DFT results

Q: What does DFT (LDA) give for BaCuGa3 (I4mm)?
A: The density of states within about 0.4 eV of the Fermi level is 0.435 states/eV per atom.

Q: What does optB88-vdW give for neutral Nb_Pt (next to 3 Nb and 9 Pt) in NbPt7 (No. 12) (supercell of 32 atoms)?
A: The density of states within about 0.4 eV of the Fermi level is 0.740 states/eV per atom.

Q: What does optB88-vdW give for TaNb2CN2 (No. 156)?
A: The density of states within about 0.4 eV of the Fermi level is 0.321 states/eV per atom.

Q: What does DFT-PBEsol give for TiNb4 (No. 87)?
A: The density of states within about 0.4 eV of the Fermi level is 1.450 states/eV per atom.

Q: What does DFT-HSE06 give for Sc4Cu2GaAl (No. 166)?
A: The density of states within about 0.4 eV of the Fermi level is 0.458 states/eV per atom.

Q: What does r2SCAN+SOC give for SrIrGaO6 (No. 149)?
A: The density of states within about 0.4 eV of the Fermi level is 0.522 states/eV per atom.

Q: What does rMS-RPBEl give for Ca3Mg4 (No. 176)?
A: The density of states within about 0.4 eV of the Fermi level is 0.750 states/eV per atom.

Task: estimate the vdW-DF2 result for Mn3Si (No. 225).
Answer: density of states within about 0.4 eV of the Fermi level 1.046 states/eV per atom, spin polarisation near the Fermi level 54.93 % and largest spin moment on one atom 1.959 μB
In experiments on Mn3Si (Fm-3m), the ordered moment is 0.19 μB (D0_3, for Mn, 4.2 K, B/D sites).

Q: What does LAK give for neutral Si_Pd (11-fold site) in YPd5Si (No. 123) (supercell of 28 atoms)?
A: The density of states within about 0.4 eV of the Fermi level is 0.287 states/eV per atom.

Task: estimate the vdW-DF2 result for Hf3Sc3Au8 (Amm2).
Answer: density of states within about 0.4 eV of the Fermi level 0.693 states/eV per atom

Q: What does DFT-r2SCAN give for neutral Cu_Ag (site 2 of 2) in Au12Ag3Cu (No. 123) (supercell of 32 atoms)?
A: The density of states within about 0.4 eV of the Fermi level is 0.280 states/eV per atom.

Task: estimate the DFT-r2SCAN result for La3In2 (No. 71).
Answer: density of states within about 0.4 eV of the Fermi level 0.797 states/eV per atom

Task: estimate the vdW-DF result for Ta4Nb3C7 (R-3m).
Answer: density of states within about 0.4 eV of the Fermi level 0.346 states/eV per atom

Task: estimate the r2SCAN+D3(BJ) result for Cl_Se (next to 1 Ir and 2 Sn) in IrSnSe4 (No. 12) (on 1 of 24 sublattice sites).
Answer: density of states within about 0.4 eV of the Fermi level 0.531 states/eV per atom

Q: What does HLE17 give for neutral V_Pd in SrCa2Pd2 (No. 127) (supercell of 30 atoms)?
A: The density of states within about 0.4 eV of the Fermi level is 0.513 states/eV per atom.

Task: estimate the DFT-PBEsol result for Au4In3Sb (No. 139) (remark: doubtful).
Answer: density of states within about 0.4 eV of the Fermi level 0.349 states/eV per atom

Q: What does DFT-r2SCAN give for LaSc4Ni5 (P4/mmm)?
A: The density of states within about 0.4 eV of the Fermi level is 0.656 states/eV per atom.

Q: What does r2SCAN+rVV10 give for Ir6Pt4NiPd (No. 2)?
A: The density of states within about 0.4 eV of the Fermi level is 1.211 states/eV per atom and the energy of mixing from Ir3Pt2Ni and Ir3Pt2Pd in the C2/m structure is 2.983 meV/atom.

Q: What does HSE12s give for CaTaGe (P4/nmm)?
A: The density of states within about 0.4 eV of the Fermi level is 0.470 states/eV per atom.

Q: What does HSE12s give for neutral Sn_Zn in BaSnZnSb2 (No. 9) (supercell of 30 atoms)?
A: The density of states within about 0.4 eV of the Fermi level is 0.183 states/eV per atom.

Q: What does DFT-PBEsol give for Ca2ZnNSb (No. 123)?
A: The density of states within about 0.4 eV of the Fermi level is 0.118 states/eV per atom.

Task: estimate the DFT-PBEsol result for V4InC2As (No. 187).
Answer: density of states within about 0.4 eV of the Fermi level 0.615 states/eV per atom

Task: estimate the DFT-HSE06 result for PdZn7 (No. 225).
Answer: density of states within about 0.4 eV of the Fermi level 0.194 states/eV per atom

Task: estimate the HISS result for I substituting for S (2-fold site) in InAlS2 (C2/m) (1 in 16).
Answer: density of states within about 0.4 eV of the Fermi level 0.048 states/eV per atom